When the reaction O-H* + InMe3 → O-InMe2* + CH4 (first ligand exchange) on OH-terminated α-Al2O3(0001) with a bridging-OH coverage of 15.3 per nm² (surface cell area 1.37 nm²) is calculated with transition-state theory on ωB97M-V//r²SCAN+rVV10 (remark: r2SCAN+rVV10 missed its lab check on barriers), the lg(r/s⁻¹) per free surface site, gas → TS, 1 Torr, 200 °C is 0.6, the lg(r/s⁻¹) per free surface site, gas → TS, 1 Torr, 300 °C is 0.4, the lg(r/s⁻¹) per free surface site, gas → TS, 1 Torr, 400 °C is 0.2, the log10[k(100 °C)/s⁻¹], starting from the adsorbed state is -1.5, the log10[k(200 °C)/s⁻¹], starting from the adsorbed state is 1.5 and the log10[k(300 °C)/s⁻¹], starting from the adsorbed state is 3.5.